DFT results

[DFT-HSE06] V3C2 [Cmcm], (010) surface, 18.6 Å film (remark: doubtful: it includes the strain energy of another functional's geometry): surface energy per unit area = 4.05 J/m2
[optB88-vdW] Sr3PdP4 [Immm], Ba dopant on a Sr site (8-fold site), 1 in 12: mean density of states in a window of roughly ±0.4 eV centred on E_F = 0.303 states/eV per atom
[vdW-DF-cx] BaCd2 [Imma], Rb dopant on a Ba site, 1 in 8: mean density of states in a window of roughly ±0.4 eV centred on E_F = 0.728 states/eV per atom
[MS-PBEl] Sc3AsTe3 [P21/m], neutral Sc vacancy defect (next to 1 As and 5 Te), 28-atom cell, from the pure elements (remark: doubtful: it includes the strain energy of another functional's geometry): defect formation enthalpy ΔH_f = 5.12 eV
[MACE-MPA-0 (machine-learned potential)] Ca3MgIn4 [P4/mmm], (110) surface, 7.9 Å film (remark: doubtful: the cell's symmetry or starting geometry may have kept it from a lower structure): surface energy per unit area = 0.53 J/m2
[r2SCAN+rVV10] CV2 [P-3m1], Fe dopant on a vanadium site, 1 in 18: mean density of states in a window of roughly ±0.4 eV centred on E_F = 0.555 states/eV per atom
[PET-OMat-S (machine-learned potential)] Zr5Sn3N [P63/mcm], neutral Zr vacancy defect (17-fold site), 36-atom cell, from the pure elements: defect formation enthalpy ΔH_f = 2.71 eV
[r2SCAN+SOC] Ti3Nb3Ge2Si [P-62m], (10-10) surface, 11.8 Å film: surface energy per unit area = 2.31 J/m2
[DFT-HSE06] Ca4Mg2As2BiSb [Cm]: calculated electronic band gap = 1.52 eV
[DFT-HSE06] FeSi-type PdAl, (110) surface, 6.9 Å film: work function Φ = 4.62 eV
[DFT-r2SCAN] Ga2SnBi2 [I4/mmm], (101) surface, 3.7 Å film: calculated electronic band gap = 0.00 eV
[GFN1-xTB (tight binding)] ordered Ge0.125Si0.875 [R-3m], As dopant on a Ge site, under +0.8% of biaxial strain in the (0001) plane ({111} on the underlying cubic axes), 25% As: mean density of states in a window of roughly ±0.4 eV centred on E_F = 0.698 states/eV per atom
[r2SCAN+SOC] hexagonal ZrO [P-62m] (remark: doubtful: the average over energy may be far from the value at the Fermi level itself, and can even change the other way): mean density of states in a window of roughly ±0.4 eV centred on E_F = 0.051 states/eV per atom
[HSE06+D3(BJ)] Sn4S3SeTe4 [P3m1]: mean density of states in a window of roughly ±0.4 eV centred on E_F = 0.155 states/eV per atom
[DFT-r2SCAN] VW2CN2 [P-6m2], neutral vanadium vacancy defect, 24-atom cell: average outward movement of the atoms coordinating the defect site = 0.067 Å, max. displacement of host atoms = 0.070 Å
[PET-OMat-S (machine-learned potential)] Zr4PtGa [I422] (remark: without LO-TO splitting): ω_max(Γ) = 228 cm⁻¹